Simulation summary

1. tetragonal Mn₂Fe₅Co (space group #107): PET-OMat-S (machine-learned potential) (remark: without LO-TO splitting) highest zone-center phonon 292 cm-1
2. tetragonal Sr₄ZnIn (space group #123): SevenNet-0 (machine-learned potential) (remark: without LO-TO splitting) highest zone-center phonon 91 cm-1